Computed values

Calculations on monoclinic PdTaNbSe$_{6}$ in Cm with rev-vdW-DF2 yield a theoretical band gap of 0.00 eV.